1. monoclinic HfO2 [P21/c], Mo on Hf's site, net spin 1 μB at charge -3 and 0 μB at charge -4, in a metastable form at charge -3: DD-r²SCAN (remark: one charge is never the lowest (negative U); the host also self-traps holes; such values missed their lab check) vertical emission energy for recombination of a valence band hole with the defect in charge state -4 5.18 eV